With DD-PBE0 on HSE06 geometries, we obtain for Ca on Y's site next to interstitial H in cubic Y2O3 [Ia-3] (charge -1, spin 1/2, on the Y site with 6 O at a mean 2.28 Å, about C1 symmetry) (remark: this charge is never the stable one) a sum of Ca atomic spin populations of 0.00 electrons, a sum of H atomic spin populations of 0.58 electrons, a sum of O atomic spin populations of 0.41 electrons and a sum of Y atomic spin populations of 0.00 electrons.

With r2SCAN on HSE06 geometries, we obtain for a defect pair of a Zr dopant on a Hf site and a Ca dopant on a Hf site in monoclinic HfO$_2$ [#14] (defect charge -1, electron spin 1/2, point symmetry ~C1) (remark: this charge is never the stable one) a sum of Ca atomic spin populations of 0.01 electrons, a sum of Hf atomic spin populations of -0.02 electrons, a sum of O atomic spin populations of 1.01 electrons and a sum of Zr atomic spin populations of 0.00 electrons.